Calculated properties

r2SCAN predicts that an Ag2AsSe3(100) slab [Imm2, #44] (9.1 Å film) has a theoretical smallest direct gap of 0.786 eV. HSE06 predicts that AgRh3Ni3Pt2 [Cm, #8] has a density of states within about 0.4 eV of the Fermi level of 0.446 states/eV per atom, a spin polarisation near the Fermi level of -46.12 %, a largest spin moment on one atom of 1.345 μB and an energy of mixing from AgRh3Pt5 and AgRh3Ni5 in the Fmm2 structure of -91.71 meV/atom. r2SCAN predicts that neutral interstitial Mg in D019 Mg3Y (24-atom cell) has a density of states within about 0.4 eV of the Fermi level of 0.602 states/eV per atom. r2SCAN predicts that a CoNi2Zn(100) slab [I4/mmm, #139] (3.5 Å film) has a surface energy of 2.0 J/m². rev-vdW-DF2 gives Al substituting for Ge (next to 4 Sn) in SnGe2 [I-4m2] (1 in 20) a density of states within about 0.4 eV of the Fermi level of 0.161 states/eV per atom. PBEsol gives V5Se2S2 [C2/m, #12] a density of states within about 0.4 eV of the Fermi level of 0.669 states/eV per atom and an energy of mixing from V5Se4 and V5S4 in the I4/m structure of -4.553 meV/atom. vdW-DF-cx gives a Ti2Pt(100) slab [I4/mmm, #139] (11.0 Å film) a density of states within about 0.2 eV of the Fermi level of 0.950 states/eV per atom. r2SCAN+rVV10 predicts that a neutral vacant Pb site (site 4 of 4) in Pb8SSe7 [Pmmm, #47] (32-atom cell, from the pure elements) (remark: doubtful) has a defect formation energy of 2.3 eV. PBEsol predicts that C substituting for Ga (site 1 of 3) in Ga7Te10 [R32] (1 in 14) (remark: doubtful) has a net spin moment of the cell of 0.238 μB and a largest spin moment on one atom of 0.034 μB. WC predicts that Ni2AgSn [Ama2, #40] has a density of states within about 0.2 eV of the Fermi level of 0.665 states/eV per atom. optB86b-vdW predicts that Sb-site Bi in HgSbAs [P3m1, #156] (1 in 9) (remark: doubtful) has a density of states within about 0.4 eV of the Fermi level of 0.310 states/eV per atom. HSE06 gives a V4W3Cr(110) slab [P4/mmm, #123] (10.7 Å film) a theoretical band gap of 0.0 eV. r2SCAN+D3(BJ) predicts that a two-dimensional crystal of TiS3 [Cmcm, #63] (1 layer) has an energy of formation of -1.2 eV per atom. PBEsol predicts that neutral Ar at an interstitial site in gillardite (H6Cu3NiO6Cl2) (36-atom cell) (remark: doubtful: the cells may be in different spin or electronic states, so their differences needn't come from the stated change) has a net spin moment of the cell of 5.569 μB. HSE06 predicts that NbRu4CuAl4 [Amm2, #38] (remark: doubtful: it includes the strain energy of another functional's geometry) has an energy of formation of -0.8 eV per atom. HISS gives a neutral Cl vacancy (site 2 of 2) in KLaIn2Cl6 [R3] (30-atom cell) a theoretical widest gap near the Fermi level of 2.638 eV, a theoretical gap between filled and empty levels of 1.079 eV, a net spin moment of the cell of 1 μB and a largest spin moment on one atom of 0.148 μB. MACE-MPA-0 (machine-learned potential) gives a neutral O interstitial in Ta5NbAs3P3 [P3m1] (36-atom cell, from the pure elements) a defect formation energy of -1.5 eV. optB88-vdW predicts that Sb-site Bi (3-fold site) in BaSb3 [C2/m, #12] (1 in 24) has a density of states within about 0.4 eV of the Fermi level of 0.203 states/eV per atom. optB86b-vdW predicts that a Ca2CrN3(100) slab [P-1, #2] (9.4 Å film) has a theoretical band gap of 0.6 eV. N12-SX gives a NaBaAgSnSe4(100) slab [I-4, #82] (7.4 Å film) (remark: doubtful: it includes the strain energy of another functional's geometry) a surface energy of 0.2 J/m². r2SCAN gives Ca2Ni2Ge [C2/c, #15] a shortest distance between two atoms of 2.394 Å. vdW-DF-cx predicts that Ta3Pd [Pm-3n] has a density of states within about 0.4 eV of the Fermi level of 1.014 states/eV per atom. MS1 gives Bi substituting for As in CaIn2As2O7 [R32] (1 in 6) (remark: doubtful: it includes the strain energy of another functional's geometry) a substitution energy of 0.6 eV. HISS gives Pt-site Bi (next to 3 Se and 3 Te) in a sheet of Pt3Se4Te2 (1 in 9) (remark: doubtful) an electron affinity of 4.7 eV. SevenNet-l3i5 (machine-learned potential) gives the (100) surface of Ta5Cr [Cmmm] (9.2 Å film) a surface energy of 1.8 J/m². r2SCAN+SOC gives the (110) surface of LaYInGa [F-43m] (5.3 Å film) a work function of 3.1 eV. r2SCAN predicts that Se-site P (site 2 of 3) in SnGeSeTe [P3m1, #156] (1 in 9) has a lattice constant a of 4.213 Å, a lattice constant c of 21.63 Å, a mean distance from the doped site to its 6 nearest neighbours of 2.732 Å and a change in volume per atom of -1.316 %. PBEsol predicts that Zr6AlN [R-3] has a lowest optical phonon at the zone centre (negative if imaginary) of 80.99 cm⁻¹. r2SCAN+D3(BJ) gives Mg2Zn4S5Se [Cm] a theoretical widest gap near the Fermi level of 2.780 eV and a theoretical gap between filled and empty levels of 2.780 eV. r2SCAN+rVV10 gives a sheet of Ga8Te3Se5 [Cm] (1 layer) an energy of formation of -0.5 eV per atom. r2SCAN gives TaMo3S4Te4 [Pm, #6] a density of states within about 0.4 eV of the Fermi level of 0.290 states/eV per atom. HSE06 predicts that a (100) slab of CaMg2Cu4 (about 13 Å thick (on the ordered crystal's own axes), with Co for the outermost Cu) has a net moment of 0.3 μB per atom.